Formula & System & Method & Remark & Initial-state contribution to the O 1s binding energy shift from the average over O atoms in the defect-free film [eV] & Change in the atom's initial-state O 1s binding energy on introducing the defect [eV] \\
\hline
amorphous Ga-Zn-O with Ga:Zn = 5:1 & O atom (bonded to 2 Ga and 1 Zn; 3.88 Å from the defect) at an O vacancy with one H 3.9 Å away (charge -1; as H on metal; the missing O was bonded to 2 Ga and 2 Zn; the metals nearest to the vacant site are Ga at 1.4 Å, Ga at 1.7 Å, Ga at 2.1 Å, Ga at 3.0 Å and Ga at 3.6 Å) & r2SCAN & not checked against measurements; a learned potential made the glass; metals trap two of the electrons; without the cell's charged background, about 0.2 eV higher per unit of positive charge; with the core hole its sign may differ & 0.15 & -0.14 \\
a-InGaZnO (In:Ga:Zn = 2:3:1) & O atom (bonded to 2 In, 1 Ga and 1 Zn; 2.83 Å from the defect) at interstitial H (charge -1; as H on metal; nearest metals Ga at 1.5 Å, Ga at 2.5 Å, Ga at 2.7 Å, In at 2.9 Å and In at 3.2 Å) & r2SCAN & not checked against measurements; a learned potential made the glass; usually not the lowest form at this charge; without the cell's charged background, about 0.2 eV higher per unit of positive charge; with the core hole its sign may differ & -0.65 & -0.09 \\
amorphous In-Ga-O with In:Ga = 1:5 & O atom (bonded to 3 Ga; 2.45 Å from the defect) at an O vacancy with two H 4.2 and 7.2 Å away (charge +2; as one H on metal and a hydroxyl; the missing O was bonded to 3 Ga; the metals nearest to the vacant site are Ga at 1.9 Å, Ga at 2.2 Å, Ga at 2.3 Å, Ga at 3.0 Å and Ga at 3.0 Å) & r2SCAN & not checked against measurements; a learned potential made the glass; without the cell's charged background, about 0.2 eV higher per unit of positive charge; with the core hole its sign may differ & -0.28 & 0.25 \\
amorphous In-Ga-Zn oxide (In:Ga:Zn = 3:2:1) & O atom (bonded to 2 In and 1 Ga; 3.17 Å from the defect) at an O vacancy (charge +2; the missing O was bonded to 1 In and 2 Ga; nearest metals In at 2.2 Å, Ga at 2.4 Å, Ga at 3.2 Å, In at 3.7 Å and Ga at 3.8 Å) & r2SCAN & not checked against measurements; a learned potential made the glass; without the cell's charged background, about 0.2 eV higher per unit of positive charge; with the core hole its sign may differ & -0.36 & 0.00 \\
a-InGaZnO (In:Ga:Zn = 5:1:6) & O atom (bonded to 2 In and 2 Zn; 3.08 Å from the defect) at an O vacancy holding one H (charge +1; as H on metal; the missing O was bonded to 2 In and 2 Zn; nearest metals In at 1.8 Å, In at 2.1 Å, Zn at 2.4 Å, Zn at 2.7 Å and Zn at 2.9 Å) & r2SCAN & not checked against measurements; a learned potential made the glass; includes a lasting rearrangement of the glass; without the cell's charged background, about 0.2 eV higher per unit of positive charge; with the core hole its sign may differ & 0.07 & 0.04 \\
amorphous Ga-Zn oxide (Ga:Zn = 1:1) & O atom (bonded to 2 Ga and 1 Zn; 3.55 Å from the defect) at interstitial H (charge -1; as H on metal; nearest metals Zn at 1.6 Å, Zn at 1.7 Å, Ga at 3.2 Å, Ga at 3.2 Å and Ga at 3.5 Å) & r2SCAN & not checked against measurements; a learned potential made the glass; usually not the lowest form at this charge; includes a lasting rearrangement of the glass; without the cell's charged background, about 0.2 eV higher per unit of positive charge; with the core hole its sign may differ & 0.16 & 0.07 \\
amorphous In-Zn oxide (In:Zn = 1:3) & O atom (bonded to 4 Zn; 3.11 Å from the defect) at interstitial H (charge +1; as a hydroxyl; nearest metals Zn at 2.2 Å, Zn at 2.5 Å, In at 2.7 Å, In at 2.8 Å and Zn at 2.8 Å) & r2SCAN & not checked against measurements; a learned potential made the glass; without the cell's charged background, about 0.2 eV higher per unit of positive charge; with the core hole its sign may differ & -0.02 & -0.02 \\
amorphous Ga-Zn-O with Ga:Zn = 2:1 & O atom (bonded to 2 Ga and 1 Zn; 2.62 Å from the defect) at an O vacancy holding one H (charge -1; as H on metal; the missing O was bonded to 3 Ga; nearest metals Ga at 1.2 Å, Ga at 1.8 Å, Ga at 2.8 Å, Ga at 2.9 Å and Zn at 3.5 Å) & r2SCAN & not checked against measurements; a learned potential made the glass; metals trap two of the electrons; without the cell's charged background, about 0.2 eV higher per unit of positive charge; with the core hole its sign may differ & -0.35 & -0.07 \\
a-InGaZnO (In:Ga:Zn = 5:1:3) & O atom (bonded to 2 In and 2 Zn; 3.01 Å from the defect) at an O vacancy (charge +2; the missing O was bonded to 1 In and 3 Zn; nearest metals Zn at 2.2 Å, In at 2.2 Å, Zn at 2.3 Å, Zn at 2.3 Å and In at 2.8 Å) & r2SCAN & not checked against measurements; a learned potential made the glass; without the cell's charged background, about 0.2 eV higher per unit of positive charge; with the core hole its sign may differ & -0.08 & 0.20 \\
amorphous In-Ga-Zn oxide (In:Ga:Zn = 1:3:6) & O atom (bonded to 2 Ga and 1 Zn; 2.72 Å from the defect) at an O vacancy holding one H (charge -1; as H on metal; the missing O was bonded to 1 Ga and 2 Zn; nearest metals Ga at 1.8 Å, Zn at 1.9 Å, Zn at 2.5 Å, Ga at 2.9 Å and Zn at 3.4 Å) & r2SCAN & not checked against measurements; a learned potential made the glass; it may ionize in a larger cell; metals trap two of the electrons, and in HSE06 such forms are almost never as stable as charge +1; without the cell's charged background, about 0.2 eV higher per unit of positive charge; with the core hole its sign may differ & -0.25 & 0.14 \\
a-InGaZnO (In:Ga:Zn = 2:1:1) & O atom (bonded to 2 In, 1 Ga and 1 Zn; 2.79 Å from the defect) at an O vacancy with one H 3.7 Å away (charge -1; as H on metal; the missing O was bonded to 1 In, 1 Ga and 1 Zn; the metals nearest to the vacant site are In at 2.2 Å, In at 2.6 Å, Ga at 3.3 Å, Zn at 3.6 Å and Ga at 3.8 Å) & r2SCAN & not checked against measurements; a learned potential made the glass; it may ionize in a larger cell; metals trap two of the electrons, and in HSE06 such forms are almost never as stable as charge +1; includes a lasting rearrangement of the glass; without the cell's charged background, about 0.2 eV higher per unit of positive charge; with the core hole its sign may differ & 0.21 & 0.01 \\
amorphous In-Ga-O with In:Ga = 2:1 & O atom (bonded to 2 In and 2 Ga; 2.70 Å from the defect) at interstitial H (charge -1; as H on metal; nearest metals Ga at 1.7 Å, In at 2.2 Å, In at 2.8 Å, Ga at 2.9 Å and Ga at 3.1 Å) & r2SCAN & not checked against measurements; a learned potential made the glass; the structure isn't a minimum in HSE06; usually not the lowest form at this charge; without the cell's charged background, about 0.2 eV higher per unit of positive charge; with the core hole its sign may differ & 0.63 & 0.29 \\
amorphous In-Ga-O with In:Ga = 1:2 & O atom (bonded to 3 Ga; 3.43 Å from the defect) at an O vacancy (charge 0; the missing O was bonded to 1 In and 2 Ga; nearest metals Ga at 1.5 Å, In at 1.9 Å, Ga at 2.4 Å, In at 3.2 Å and Ga at 3.6 Å) & r2SCAN & not checked against measurements; a learned potential made the glass; with the core hole its sign may differ & 0.54 & -0.01 \\
amorphous In-Zn-O with In:Zn = 1:2 & O atom (neighbours Zn at 1.97 Å (which has 4 O), In at 2.08 Å (4 O), In at 2.16 Å (5 O), In at 2.55 Å (6 O); 3.02 Å from the defect) at interstitial H (charge -1; as H on metal; nearest metals Zn at 1.7 Å, In at 2.0 Å, Zn at 2.7 Å, In at 2.8 Å and Zn at 2.9 Å) & r2SCAN & not checked against measurements; a learned potential made the glass; usually not the lowest form at this charge; includes a lasting rearrangement of the glass; without the cell's charged background, about 0.2 eV higher per unit of positive charge; with the core hole its sign may differ & 0.53 & 0.62 \\
amorphous InGaZnO4 (cooled at 3 K/ps) & O atom (bonded to 1 In, 2 Ga and 1 Zn; 2.99 Å from the defect) at an O vacancy with one H 2.9 Å away (charge -1; as H on metal; the missing O was bonded to 3 In; the metals nearest to the vacant site are In at 1.9 Å, In at 1.9 Å, In at 2.0 Å, Zn at 2.9 Å and Ga at 3.5 Å) & r2SCAN & not checked against measurements; a learned potential made the glass; metals trap two of the electrons, and in HSE06 such forms are almost never as stable as charge +1; includes a lasting rearrangement of the glass; without the cell's charged background, about 0.2 eV higher per unit of positive charge; with the core hole its sign may differ & 0.09 & -0.01 \\
amorphous Ga-Zn-O with Ga:Zn = 1:2 & O atom (bonded to 2 Ga and 1 Zn; 2.80 Å from the defect) at an O vacancy (charge 0; the missing O was bonded to 3 Ga and 1 Zn; nearest metals Ga at 1.6 Å, Ga at 1.7 Å, Ga at 2.1 Å, Zn at 2.4 Å and Ga at 3.1 Å) & r2SCAN & not checked against measurements; a learned potential made the glass; with the core hole its sign may differ & 0.12 & 0.12 \\
a-InGaZnO (In:Ga:Zn = 1:2:1) & O atom (bonded to 1 Ga and 3 Zn; 3.46 Å from the defect) at an O vacancy (charge 0; the missing O was bonded to 2 Ga and 2 Zn; nearest metals Ga at 1.3 Å, Zn at 1.8 Å, Zn at 2.0 Å, Ga at 2.4 Å and Ga at 3.2 Å) & r2SCAN & not checked against measurements; a learned potential made the glass; includes a lasting rearrangement of the glass; with the core hole its sign may differ & 0.09 & -0.11 \\
a-InGaZnO (In:Ga:Zn = 3:1:1) & O atom (bonded to 4 In; 2.32 Å from the defect) at an O vacancy holding one H (charge +1; as H on metal; the missing O was bonded to 4 In; nearest metals In at 2.1 Å, In at 2.3 Å, In at 2.3 Å, In at 2.5 Å and In at 3.1 Å) & r2SCAN & not checked against measurements; a learned potential made the glass; without the cell's charged background, about 0.2 eV higher per unit of positive charge; with the core hole its sign may differ & -0.11 & -0.07 \\
a-InGaZnO (In:Ga:Zn = 2:1:2) & O atom (bonded to 2 Ga and 1 Zn; 2.69 Å from the defect) at an O vacancy holding two H (charge 0; as two H on metals; the missing O was bonded to 1 In, 1 Ga and 1 Zn; nearest metals Ga at 1.7 Å, Zn at 2.1 Å, In at 2.2 Å, Zn at 3.4 Å and Ga at 3.5 Å) & r2SCAN & not checked against measurements; a learned potential made the glass; with the core hole its sign may differ & 0.56 & 0.16 \\
amorphous In-Ga-Zn oxide (In:Ga:Zn = 1:4:1) & O atom (bonded to 1 In and 2 Ga; to 2 In and 2 Ga without the defect; 2.48 Å from the defect) at interstitial H (charge -1; as a hydroxyl; nearest metals Ga at 2.4 Å, In at 2.4 Å, Ga at 2.5 Å, Zn at 2.6 Å and Ga at 2.7 Å) & r2SCAN & not checked against measurements; a learned potential made the glass; metals trap two of the electrons, and in HSE06 such forms are almost never as stable as charge +1; without the cell's charged background, about 0.2 eV higher per unit of positive charge; with the core hole its sign may differ & -0.23 & -0.30 \\
amorphous In-Zn oxide (In:Zn = 2:1) & O atom (bonded to 4 In; 2.75 Å from the defect) at interstitial H (charge -1; as H on metal; nearest metals In at 1.9 Å, In at 2.0 Å, In at 2.2 Å, In at 3.0 Å and Zn at 3.3 Å) & r2SCAN & not checked against measurements; a learned potential made the glass; usually not the lowest form at this charge; includes a lasting rearrangement of the glass; without the cell's charged background, about 0.2 eV higher per unit of positive charge; with the core hole its sign may differ & 0.36 & 0.11 \\
a-InGaZnO (In:Ga:Zn = 3:1:2) & O atom (bonded to 4 In; 3.38 Å from the defect) at an O vacancy with one H 2.0 Å away (charge -1; as H on metal; the missing O was bonded to 3 In; the metals nearest to the vacant site are In at 1.7 Å, In at 1.7 Å, In at 2.2 Å, Ga at 3.6 Å and Ga at 3.6 Å) & r2SCAN & not checked against measurements; a learned potential made the glass; metals trap two of the electrons, and in HSE06 such forms are almost never as stable as charge +1; without the cell's charged background, about 0.2 eV higher per unit of positive charge; with the core hole its sign may differ & 0.29 & -0.05 \\
a-InGaZnO (In:Ga:Zn = 1:3:2) & O atom (bonded to 2 Ga and 1 Zn; 3.84 Å from the defect) at an O vacancy (charge +2; the missing O was bonded to 2 Ga and 1 Zn; nearest metals Ga at 1.9 Å, Zn at 2.6 Å, Ga at 2.6 Å, Ga at 3.3 Å and Zn at 3.4 Å) & r2SCAN & not checked against measurements; a learned potential made the glass; without the cell's charged background, about 0.2 eV higher per unit of positive charge; with the core hole its sign may differ & -0.12 & -0.14 \\
amorphous In-Ga oxide (In:Ga = 3:1) & O atom (bonded to 2 In and 2 Ga; 3.67 Å from the defect) at interstitial H (charge -1; as H on metal; nearest metals In at 1.8 Å, In at 2.1 Å, In at 2.3 Å, In at 2.8 Å and In at 3.5 Å) & r2SCAN & not checked against measurements; a learned potential made the glass; usually not the lowest form at this charge; without the cell's charged background, about 0.2 eV higher per unit of positive charge; with the core hole its sign may differ & 0.14 & -0.07 \\
amorphous Ga-Zn oxide (Ga:Zn = 1:5) & O atom (bonded to 2 Ga and 1 Zn; 3.10 Å from the defect) at interstitial H (charge +1; as a hydroxyl; nearest metals Ga at 2.5 Å, Zn at 2.6 Å, Zn at 2.9 Å, Zn at 2.9 Å and Zn at 3.0 Å) & r2SCAN & not checked against measurements; a learned potential made the glass; without the cell's charged background, about 0.2 eV higher per unit of positive charge; with the core hole its sign may differ & 0.55 & 0.23 \\
amorphous In-Ga-Zn oxide (In:Ga:Zn = 2:1:3) & O atom (bonded to 3 In and 1 Zn; 2.94 Å from the defect) at an O vacancy holding one H (charge +1; as H on metal; the missing O was bonded to 1 In and 2 Zn; nearest metals Zn at 1.8 Å, In at 2.0 Å, Zn at 2.6 Å, Zn at 3.4 Å and Zn at 3.4 Å) & r2SCAN & not checked against measurements; a learned potential made the glass; without the cell's charged background, about 0.2 eV higher per unit of positive charge; with the core hole its sign may differ & -0.10 & 0.05 \\
a-InGaZnO (In:Ga:Zn = 1:1:2) & O atom (bonded to 1 Ga and 2 Zn; 2.41 Å from the defect) at interstitial H (charge -1; as H on metal; nearest metals Ga at 1.7 Å, Zn at 1.8 Å, Zn at 2.3 Å, Ga at 2.4 Å and Ga at 3.5 Å) & r2SCAN & not checked against measurements; a learned potential made the glass; usually not the lowest form at this charge; without the cell's charged background, about 0.2 eV higher per unit of positive charge; with the core hole its sign may differ & -0.58 & -0.30 \\
amorphous In-Zn-O with In:Zn = 5:1 & O atom (bonded to 4 In; 3.90 Å from the defect) at an O vacancy (charge +2; the missing O was bonded to 3 In; nearest metals In at 2.1 Å, In at 2.1 Å, In at 2.7 Å, Zn at 3.0 Å and In at 3.8 Å) & r2SCAN & not checked against measurements; a learned potential made the glass; without the cell's charged background, about 0.2 eV higher per unit of positive charge; with the core hole its sign may differ & -0.07 & -0.06 \\
amorphous In2O3 & O atom (bonded to 4 In; 2.64 Å from the defect) at an O vacancy with one H 2.6 Å away (charge -1; as H on metal; the missing O was bonded to 4 In; the metals nearest to the vacant site are In at 1.8 Å, In at 2.1 Å, In at 2.3 Å, In at 3.0 Å and In at 3.9 Å) & r2SCAN & not checked against measurements; a learned potential made the glass; it may ionize in a larger cell; metals trap two of the electrons, and in HSE06 such forms are almost never as stable as charge +1; without the cell's charged background, about 0.2 eV higher per unit of positive charge; with the core hole its sign may differ & 0.69 & -0.05 \\
amorphous In-Zn-O with In:Zn = 1:5 & O atom (bonded to 1 In and 3 Zn; 3.83 Å from the defect) at an O vacancy (charge +2; the missing O was bonded to 2 In and 2 Zn; nearest metals Zn at 2.0 Å, In at 2.4 Å, Zn at 2.6 Å, In at 2.9 Å and Zn at 3.3 Å) & r2SCAN & not checked against measurements; a learned potential made the glass; without the cell's charged background, about 0.2 eV higher per unit of positive charge; with the core hole its sign may differ & 0.04 & -0.05 \\
amorphous In-Ga-Zn oxide (In:Ga:Zn = 10:1:1) & O atom (bonded to 4 In; 3.97 Å from the defect) at interstitial H (charge -1; as H on metal; nearest metals In at 1.8 Å, In at 2.6 Å, In at 2.9 Å, In at 3.0 Å and In at 3.1 Å) & r2SCAN & not checked against measurements; a learned potential made the glass; the structure isn't a minimum in HSE06; usually not the lowest form at this charge; without the cell's charged background, about 0.2 eV higher per unit of positive charge; with the core hole its sign may differ & -0.44 & -0.04 \\
a-InGaZnO (In:Ga:Zn = 4:1:1) & O atom (bonded to 3 In and 1 Ga; 3.17 Å from the defect) at an O vacancy (charge 0; the missing O was bonded to 2 In and 1 Ga; nearest metals Ga at 1.6 Å, In at 1.8 Å, In at 2.5 Å, In at 3.3 Å and In at 3.5 Å) & r2SCAN & not checked against measurements; a learned potential made the glass; with the core hole its sign may differ & 0.51 & 0.26 \\